Calculated properties

Q: What does r2SCAN give for monoclinic Ga₂Al₂In₃Sb₂As₅ (space group Cm)?
A: The heat of formation is -0.36 eV per atom.

Q: What does r2SCAN give for Na2YScTe4 (space group P2/m)?
A: The heat of formation is -1.50 eV per atom.